According to rev-vdW-DF2, atomic O on the Si-terminated TaSi2(10-12) surface (the most weakly bound atom of an adsorbed layer of 4.9 O atoms/nm² (5 per cell), with the others left on the surface, most stable site) has a vertical position of O above the clean surface's outermost atoms of -0.13 Å, a shortest O–Si distance of 1.72 Å, a shortest O–Ta distance of 2.14 Å, a nearest-neighbor O–O distance between this atom and the rest of the layer of 2.98 Å and an O Bader charge of -1.38 e.

At the rev-vdW-DF2 level, subsurface oxygen occupying an interstitial position in Si-terminated CoSi₂(111) (most favorable subsurface site in the 2.58–5.16 Å depth range for the most weakly adsorbed atom at a coverage of 10.1 O atoms per nm² (5 per supercell), the rest left on the surface) (remark: the layer reconstructs the surface, and other reconstructions may be lower; metastable, as a structure with a displaced host atom lies lower) shows a vertical position of O above the clean surface's outermost atoms of -3.39 Å, a shortest O–Si distance of 1.69 Å, a shortest O–Co distance of 1.90 Å, a nearest-neighbor O–O distance between this atom and the rest of the layer of 4.72 Å and an O Bader charge of -1.55 e.

According to rev-vdW-DF2, oxygen interstitial in the subsurface region of Cu(111) (most favorable subsurface site in the 2.15–4.3 Å depth range for the most weakly adsorbed atom at a coverage of 5.9 O atoms per nm² (3 per supercell), the rest left on the surface) (remark: metastable, as a structure with another adatom moved lies lower) has a vertical position of O above the clean surface's outermost atoms of -3.01 Å, a shortest O–Cu distance of 1.94 Å, a nearest-neighbor O–O distance between this atom and the rest of the layer of 4.50 Å and an O Bader charge of -1.08 e.

According to rev-vdW-DF2, a single O-for-Al substitution 4.2 Å under the mixed Al–Ni termination of NiAl(110) (optimized geometry has O off its nominal site) has a vertical position of O above the clean surface's outermost atoms of -3.25 Å, an off-site displacement of O of 1.30 Å, a shortest O–Al distance of 1.79 Å, a shortest O–Ni distance of 2.05 Å, an O Bader charge of -1.26 e and a largest shift in a host atom's position of 0.22 Å.

At the rev-vdW-DF2 level, the transition state for diffusion of O into the Ru/Si-terminated CsCl-type RuSi(110) surface (1.4 O atoms per nm², between the lowest-energy surface and subsurface (depth ≤ 2.15 Å) sites) shows a vertical position of O above the clean surface's outermost atoms of -1.05 Å, a shortest O–Si distance of 1.78 Å, a shortest O–Ru distance of 2.06 Å and an O Bader charge of -1.44 e.

At the rev-vdW-DF2 level, O in place of one Mo atom 4.6 Å below the Si-terminated hexagonal MoSi2(10-11) surface (O relaxes off the site) shows a vertical position of O above the clean surface's outermost atoms of -3.63 Å, an off-site displacement of O of 1.28 Å, a shortest O–Si distance of 1.80 Å, an O Bader charge of -1.67 e and a largest shift in a host atom's position of 0.23 Å.

According to rev-vdW-DF2, the O penetration TS at IrAl(110) (Al/Ir-terminated) (2.0 O atoms per nm², between the lowest-energy surface and subsurface (depth ≤ 2.15 Å) sites) has a vertical position of O above the clean surface's outermost atoms of -1.11 Å, a shortest O–Al distance of 1.81 Å, a shortest O–Ir distance of 2.24 Å and an O Bader charge of -1.38 e.

At the rev-vdW-DF2 level, O in place of one Ti atom in the top plane of the Si/Ti-terminated C54-TiSi2(131) surface (axes a < b < c, O relaxes off the site) (remark: metastable, as the impurity lies lower away from the site) shows a vertical position of O above the clean surface's outermost atoms of -0.43 Å, an off-site displacement of O of 1.39 Å, a shortest O–Si distance of 1.73 Å, an O Bader charge of -1.58 e and a largest shift in a host atom's position of 0.21 Å.

According to rev-vdW-DF2, the saddle point for O migration into the Si-terminated (111) surface of NiSi₂ (oxygen coverage 2.0 nm⁻², connecting the most favorable sites at most 2.58 Å and 2.58–5.16 Å beneath the surface) has a vertical position of O above the clean surface's outermost atoms of -2.96 Å, a shortest O–Si distance of 1.70 Å, a shortest O–Ni distance of 1.96 Å and an O Bader charge of -1.56 e.

According to rev-vdW-DF2, O substituting for one Sc atom at a depth of 4.9 Å in Al/Sc-terminated Al₃Sc(111) (optimized geometry has O off its nominal site) has a vertical position of O above the clean surface's outermost atoms of -6.77 Å, an off-site displacement of O of 1.85 Å, a shortest O–Al distance of 1.81 Å, an O Bader charge of -1.77 e and a largest shift in a host atom's position of 0.12 Å.

At the rev-vdW-DF2 level, subsurface O_i beneath Ni/Si-terminated NiSi(111) (axes b < a < c, the most weakly bound atom of an adsorbed layer of 10.4 O atoms/nm² (8 per cell), with the others left on the surface, most stable site up to 2.15 Å deep) (remark: the layer reconstructs the surface, and other reconstructions may be lower; metastable, as a structure with another adatom moved lies lower) shows a vertical position of O above the clean surface's outermost atoms of -0.68 Å, a shortest O–Si distance of 1.62 Å, a shortest O–Ni distance of 1.97 Å, a nearest-neighbor O–O distance between this atom and the rest of the layer of 2.61 Å and an O Bader charge of -1.38 e.

According to rev-vdW-DF2, oxygen interstitial in the subsurface region of Al(111) (energetically most favourable site up to 2.15 Å into the slab, at 2.0 O atoms per square nanometre) has a vertical position of O above the clean surface's outermost atoms of -1.66 Å, a shortest O–Al distance of 1.90 Å and an O Bader charge of -1.84 e.